SrScGa2 in Amm2, orthorhombic | PBEsol | ν_VRH 0.244 | longitudinal wave speed c_L in a polycrystal 3.997 km/s | transverse sound velocity v_t of the polycrystalline aggregate 2.325 km/s | Debye temperature from elastic constants 266.0 K
AgS2 in Pa-3, cubic | r2SCAN | ν_VRH 0.368 | longitudinal wave speed c_L in a polycrystal 4.350 km/s | transverse sound velocity v_t of the polycrystalline aggregate 1.990 km/s | Debye temperature from elastic constants 246.9 K
CaPdF6 in Fm-3m, cubic | HSE12s | ν_VRH 0.327
HfZrZn2 in P4/mmm | PBEsol | ν_VRH 0.311 | longitudinal wave speed c_L in a polycrystal 4.524 km/s | transverse sound velocity v_t of the polycrystalline aggregate 2.367 km/s | Debye temperature from elastic constants 303.3 K
Ta2NbIn in P4/mmm, tetragonal | PBEsol | ν_VRH 0.301 | longitudinal wave speed c_L in a polycrystal 4.520 km/s | transverse sound velocity v_t of the polycrystalline aggregate 2.409 km/s | Debye temperature from elastic constants 303.6 K
Mg3InN in Pm-3m, cubic | PBEsol | ν_VRH 0.240 | longitudinal wave speed c_L in a polycrystal 5.806 km/s | transverse sound velocity v_t of the polycrystalline aggregate 3.396 km/s | Debye temperature from elastic constants 440.3 K
MgHf3C in Pm-3m | LDA | ν_VRH 0.223 | longitudinal wave speed c_L in a polycrystal 5.141 km/s | transverse sound velocity v_t of the polycrystalline aggregate 3.069 km/s | Debye temperature from elastic constants 388.0 K
Ba2YAsO6 in Fm-3m, cubic | PBEsol | ν_VRH 0.252 | longitudinal wave speed c_L in a polycrystal 6.465 km/s | transverse sound velocity v_t of the polycrystalline aggregate 3.722 km/s | Debye temperature from elastic constants 513.9 K